Simulation summary

Crystal; Case; Theory; Remark; Initial-state Ga 1s core-level binding energy shift relative to the Ga average in the defect-free film [eV]; Initial-state Ga 1s core-level shift (CLS) from the same atom's binding energy in the pristine structure [eV]
amorphous InGaZnO4; "Ga atom (bonded to 5 O; to 4 O without the defect; 2.34 Å from the defect) at an O vacancy holding one H (charge +1; as H on metal; the missing O was bonded to 1 In, 2 Ga and 1 Zn; nearest metals Ga at 1.8 Å, Zn at 2.1 Å, In at 2.3 Å, Ga at 2.3 Å and Ga at 3.4 Å)"; r2SCAN meta-GGA; "not checked against measurements; a learned potential made the glass; without the cell's charged background, about 0.2 eV higher per unit of positive charge; with the core hole its sign may differ"; 0.56; 0.18
amorphous Ga-Zn mixed oxide with a molar Ga-to-Zn ratio of 5:1; "Ga atom (bonded to 5 O; 2.50 Å from the defect) at interstitial H (charge -1; as a hydroxyl; nearest metals Ga at 2.5 Å, Ga at 2.6 Å, Ga at 2.6 Å, Ga at 2.7 Å and Ga at 2.8 Å)"; r2SCAN meta-GGA; "not checked against measurements; a learned potential made the glass; metals trap two of the electrons, and in HSE06 such forms are almost never as stable as charge +1; without the cell's charged background, about 0.2 eV higher per unit of positive charge; with the core hole its sign may differ"; -0.02; 0.01